Simulation summary

Calculations on Fe$_3$Co$_3$Pt$_2$ (space group Fmmm) with HSE06 (remark: doubtful: it relaxed to a cell whose proportions differ from the given one's by over 8%) yield a N(E) within ~0.4 eV of E$_F$ of 0.247 states/eV per atom, a spin polarization around the Fermi energy of -28.72 %, a modulus of rigidity (Hill average) of 68.98 GPa, an E$_{Hill}$ of 181.7 GPa, a largest atomic spin magnetic moment of 3.478 μ_B and an isotropic Poisson ratio (VRH) of 0.317.
With PBEsol, we obtain for a Cd$_{\mathrm{Ru}}$ center in tetragonal monostrontium ruthenate (space group I4/mcm) (on 1 of 8 sublattice sites) (remark: doubtful) a N(E) within ~0.4 eV of E$_F$ of 0.508 states/eV per atom, a spin polarization around the Fermi energy of -4.49 %, a total spin magnetic moment of the cell of 8.958 μ_B and a largest atomic spin magnetic moment of 1.274 μ_B.
With vdW-DF-C09, we obtain for a neutral v$_{\mathrm{Au}}$ center in V$_3$Au$_2$ (space group I4/mmm) (25-atom simulation cell) a N(E) within ~0.4 eV of E$_F$ of 0.855 states/eV per atom.
Calculations on ZrTiN (space group C2/m) with vdW-DF3-opt2 yield a N(E) within ~0.4 eV of E$_F$ of 0.774 states/eV per atom.
With PBEsol, we obtain for a Pd$_{\mathrm{Ag}}$ center in Ba$_4$AgZn (space group P4/mmm) (x_Pd = 11.1%) a N(E) within ~0.4 eV of E$_F$ of 1.006 states/eV per atom.
Calculations on Zr4C2AsSe (space group P-6m2) with r2SCAN+SOC yield a N(E) within ~0.4 eV of E$_F$ of 0.368 states/eV per atom.
Calculations on an As$_{\mathrm{N}}$ center (site 3 of 5) in Hf$_3$Zr$_3$CN$_5$ (space group Pmm2) (on 1 of 10 sublattice sites) with PBEsol yield a N(E) within ~0.4 eV of E$_F$ of 0.297 states/eV per atom.
With r2SCAN+D3(BJ), we obtain for Y3Au2Ga (space group P4/mmm) a N(E) within ~0.4 eV of E$_F$ of 0.548 states/eV per atom.
With r2SCAN, we obtain for Pd substituting for Pt in MnCo3PtNi3 (space group Pmm2) (1 in 4) a N(E) within ~0.4 eV of E$_F$ of 0.814 states/eV per atom, a spin polarization around the Fermi energy of -60.89 %, a total spin magnetic moment of the cell of 47.37 μ_B and a largest atomic spin magnetic moment of 3.571 μ_B.
Calculations on a neutral H$_{\mathrm{i}}$ center in Pt$_2$B (space group Fddd) (24-atom simulation cell) with LDA yield a N(E) within ~0.4 eV of E$_F$ of 0.272 states/eV per atom.
Calculations on SrNiSi$_2$ (space group R3m) with HSE06 yield a N(E) within ~0.4 eV of E$_F$ of 0.256 states/eV per atom.
With PBEsol, we obtain for Ca2Ta25C27 (space group R-3m) (far pair) a N(E) within ~0.4 eV of E$_F$ of 0.293 states/eV per atom.
With PBEsol, we obtain for a Pt$_{\mathrm{Rh}}$ center in MgRh$_2$ (space group Fd$\bar{3}$m) (on 1 of 16 sublattice sites) a N(E) within ~0.4 eV of E$_F$ of 0.992 states/eV per atom.
Calculations on a neutral Pd vacancy (site 1 of 2) in Pd2Te2SeS (space group P21) (24-atom cell) with rVV10 (remark: doubtful: it relaxed to a cell whose proportions differ from the given one's by over 8%) yield a N(E) within ~0.4 eV of E$_F$ of 0.357 states/eV per atom.
With TASK, we obtain for O substituting for B in Ta3B2 (space group P4/mbm) (1 in 12) a N(E) within ~0.4 eV of E$_F$ of 0.271 states/eV per atom.
With HSE06, we obtain for Pt substituting for Au in Sc4AuCu2Ga (space group R-3m) (1 in 4) a N(E) within ~0.4 eV of E$_F$ of 0.506 states/eV per atom.